Simulation summary

Task: estimate the HSE06 result for a complex of a N atom occupying an O lattice site and a Zn atom occupying an In lattice site in bixbyite diindium trioxide (charge +1, spin 1/2, on the In site with 6 O at a mean 2.19 Å, about C1 symmetry, nucleus: In with 5 O at 2.16 to 2.20 Å and 1 N at 2.27 Å, 2.27 Å from the atom with the most spin).
Answer: quadrupole coupling eQVzz/h of ¹¹⁵In 127 MHz, field-gradient asymmetry η 0.59, net spin on the atom (in its Voronoi cell) -0.001 electrons, net s spin on the atom (in its PAW sphere) -0.004 electrons, net p spin on the atom (in its PAW sphere) -0.001 electrons and net d spin on the atom (in its PAW sphere) 0.003 electrons